Calculated properties

AlPS4 (No. 14) by r²SCAN+rVV10 -> elastic constant (C46) -5.9 GPa
Ga3CrV12 (No. 47) by DFT (r2SCAN) -> elastic constant (C11) 284 GPa, elastic constant (C12) 99.4 GPa, elastic constant (C13) 114 GPa, elastic constant (C22) 317 GPa, elastic constant (C23) 110 GPa, elastic constant (C33) 300 GPa
NiBaN3 (No. 12) by DFT (r2SCAN) -> elastic constant (C46) 1.4 GPa
WLa6O12 (No. 148) by DFT (r2SCAN) -> elastic constant (C15) -1.6 GPa
BeB2C2 (Pmmn) by DFT (r2SCAN) -> elastic constant (C44) 68.5 GPa, elastic constant (C55) 324 GPa, elastic constant (C66) 68.0 GPa
RhFe2Ba3O9 (No. 164) by r²SCAN+U -> elastic constant (C11) 258 GPa, elastic constant (C12) 94.4 GPa, elastic constant (C13) 73.9 GPa, elastic constant (C33) 263 GPa, elastic constant (C44) 57.4 GPa, elastic constant (C14) 23.8 GPa
In5Mg (No. 65) by DFT (r2SCAN) (remark: elastically unstable) -> elastic constant (C44) -6.9 GPa, elastic constant (C55) 10.5 GPa, elastic constant (C66) 2.1 GPa
Ni2EuP4 (No. 70) by DFT (r2SCAN) -> elastic constant (C44) 50.6 GPa, elastic constant (C55) 66.8 GPa, elastic constant (C66) 42.9 GPa